First-principles data

r2SCAN run on a-InGaZnO (In:Ga:Zn = 2:3:1), O atom (bonded to 3 In and 1 Zn; 3.40 Å from the defect) at interstitial H (charge +1; as a hydroxyl; nearest metals Ga at 2.4 Å, Ga at 2.5 Å, Ga at 2.6 Å, In at 2.8 Å and Zn at 2.8 Å) (remark: such values missed their lab check; a learned potential made the glass; the sign means little, as η is near 1) finished: ¹⁷O quadrupole coupling C_Q (eQV_zz/h) = -1.86 MHz, quadrupolar asymmetry parameter ηQ = 0.94
r2SCAN run on amorphous In-Ga-Zn oxide (In:Ga:Zn = 1:4:1), O atom (bonded to 2 Ga and 1 Zn; 3.00 Å from the defect) at an O vacancy holding one H (charge +1; as H on metal; the missing O was bonded to 1 In, 2 Ga and 1 Zn; nearest metals Ga at 1.8 Å, Zn at 2.1 Å, Ga at 2.3 Å, In at 2.4 Å and Ga at 3.5 Å) (remark: such values missed their lab check; a learned potential made the glass) finished: ¹⁷O quadrupole coupling C_Q (eQV_zz/h) = 3.51 MHz, quadrupolar asymmetry parameter ηQ = 0.82